Crystal & Space group & Case & Functional & Theoretical density [g/cm³] & E$_{coh}$ [eV/atom] & DOS at the Fermi level [per eV per atom] \\
\hline
Ce$_2$Co$_2$In & No. 127 & non-spin-polarized & DFT (r2SCAN) & 8.79 & 4.15 & 1.14 \\